* CrWMn₂Rh₁₂ in I4/mmm, No. 139: PET-OMat-S (machine-learned potential) bulk modulus B 226 GPa
* Zn₃Se₂S in I-4m2, No. 119: r²SCAN bulk modulus B 71 GPa
* YScZr₆Cu₄ in I4mm, No. 107: PBEsol bulk modulus B 101 GPa
* La2LuScO6 in P-6m2: SevenNet-0 (machine-learned potential) bulk modulus B 139 GPa